Relaxed structures from a DFT study of TaCl5 adsorbed on a free monolayer of WSe2

They can include metastable forms and reference structures, such as a clean host or a free molecule. Learned potentials proposed many of the starting structures, and made any amorphous part.

A slab (Cl5Se32TaW16), relaxed in r2SCAN+rVV10 with the first atom held:
54
Lattice="13.1999 0 0 -6.5999 11.4314 0 0 0 24" pbc="T T F"
Se 1.65 0.953 5
Se 4.948 0.952 4.987
Se 8.252 0.952 4.983
Se 11.556 0.956 4.988
Se 0 3.804 4.989
Se 3.299 3.806 4.981
Se 6.604 3.809 4.977
Se 9.904 3.809 4.983
Se -1.648 6.667 4.984
Se 1.647 6.668 4.981
Se 4.949 6.669 4.974
Se 8.254 6.666 4.978
Se -3.301 9.528 4.987
Se -0.003 9.528 4.987
Se 3.298 9.528 4.98
Se 6.604 9.529 4.981
W 6.602 1.906 6.645
W 9.901 1.904 6.649
W 1.65 4.764 6.646
W 4.953 4.765 6.638
W 8.252 4.762 6.644
W -3.3 7.619 6.646
W 0 7.621 6.649
W 3.301 7.621 6.642
W 6.6 7.618 6.638
W 1.65 10.479 6.648
W 4.949 10.478 6.644
W -0.001 1.905 6.664
W 3.305 1.907 6.657
W -1.648 4.762 6.65
W -4.949 10.474 6.657
W -1.652 10.48 6.654
Se 1.656 0.949 8.329
Se 11.544 0.945 8.317
Se 4.959 0.958 8.316
Se 8.25 0.953 8.312
Se 0.003 3.818 8.319
Se 3.306 3.823 8.304
Se 6.6 3.813 8.308
Se 9.9 3.81 8.313
Se -1.65 6.668 8.313
Se 1.653 6.669 8.311
Se 4.952 6.667 8.305
Se 8.248 6.667 8.308
Se -3.3 9.517 8.317
Se 0 9.526 8.316
Se 3.3 9.524 8.31
Se 6.592 9.515 8.304
Cl -0.144 1.935 11.551
Cl -2.832 11.193 11.555
Cl 2.917 2.827 11.667
Cl -5.884 10.293 11.671
Ta 1.811 0.848 12.104
Cl 1.808 0.853 14.335

A slab (Cl5Se32TaW16), relaxed in r2SCAN+rVV10 with the first atom held:
54
Lattice="13.1999 0 0 -6.5999 11.4314 0 0 0 24" pbc="T T F"
Se 1.65 0.953 5
Se 4.953 0.946 4.993
Se 8.258 0.947 4.998
Se 11.556 0.945 5.016
Se 0.004 3.799 5.008
Se 3.3 3.807 4.998
Se 6.601 3.806 4.991
Se 9.907 3.801 4.999
Se -1.642 6.659 5
Se 1.654 6.66 5.003
Se 4.951 6.664 4.996
Se 8.256 6.663 4.991
Se -3.293 9.519 4.993
Se 0.008 9.519 5
Se 3.306 9.521 5.003
Se 6.601 9.523 4.996
W 0.007 1.899 6.679
W 3.306 1.9 6.66
W 6.602 1.901 6.655
W 9.9 1.901 6.671
W -1.645 4.756 6.667
W 1.653 4.756 6.669
W 4.954 4.758 6.66
W 8.252 4.758 6.655
W -3.295 7.614 6.659
W 0.005 7.615 6.666
W 3.304 7.615 6.665
W 6.606 7.614 6.656
W -4.942 10.473 6.656
W -1.644 10.473 6.66
W 1.655 10.474 6.665
W 4.954 10.467 6.673
Se 1.667 0.94 8.326
Se 4.956 0.948 8.323
Se 11.549 0.94 8.344
Se 8.243 0.952 8.323
Se 0.004 3.807 8.34
Se 3.307 3.803 8.329
Se 6.604 3.805 8.322
Se 9.895 3.812 8.324
Se -1.648 6.663 8.329
Se 1.655 6.662 8.332
Se 4.957 6.663 8.326
Se 8.254 6.661 8.322
Se -3.294 9.52 8.323
Se 0.004 9.522 8.329
Se 3.301 9.517 8.335
Se 6.617 9.514 8.32
Cl 9.205 0.113 11.645
Cl 5.354 9.969 11.577
Cl 0.362 1.294 11.658
Cl 10.797 2.877 11.652
Ta 11.383 0.7 12.134
Cl 11.385 0.659 14.365

A slab (Cl5Se32TaW16), relaxed in r2SCAN+rVV10 with the first atom held:
54
Lattice="13.1999 0 0 -6.5999 11.4314 0 0 0 24" pbc="T T F"
Se 1.65 0.953 5
Se 4.951 0.953 5.001
Se 8.251 0.954 5.002
Se 11.55 0.952 5.003
Se 0 3.81 5
Se 3.301 3.811 4.999
Se 6.601 3.81 5.002
Se 9.899 3.809 5.002
Se -1.651 6.669 5
Se 1.65 6.668 4.998
Se 4.95 6.667 4.999
Se 8.251 6.667 5
Se -3.3 9.526 5
Se -0.001 9.527 5
Se 3.3 9.527 5
Se 6.6 9.526 5
W 0.001 1.905 6.666
W 3.301 1.906 6.664
W 6.601 1.905 6.667
W 9.9 1.905 6.667
W -1.651 4.763 6.664
W 1.651 4.763 6.663
W 4.95 4.763 6.666
W 8.251 4.763 6.667
W -3.3 7.621 6.665
W 0 7.621 6.664
W 3.3 7.62 6.663
W 6.6 7.62 6.663
W -4.949 10.479 6.664
W -1.65 10.479 6.665
W 1.649 10.479 6.664
W 4.95 10.477 6.666
Se 1.653 0.953 8.328
Se 4.949 0.952 8.33
Se 8.25 0.952 8.332
Se 11.551 0.952 8.332
Se 0.001 3.814 8.326
Se 3.299 3.81 8.33
Se 6.6 3.811 8.331
Se 9.901 3.811 8.332
Se -1.65 6.669 8.329
Se 1.65 6.668 8.328
Se 4.95 6.669 8.33
Se 8.25 6.669 8.33
Se -3.3 9.526 8.33
Se 0 9.526 8.329
Se 3.297 9.524 8.326
Se 6.602 9.523 8.327
Cl 0.239 2.142 11.566
Cl 4.866 10.135 11.56
Cl -5.128 10.581 11.598
Ta 12.842 0.197 12.573
Cl 10.997 1.254 13.497
Cl -6.153 11.161 14.636
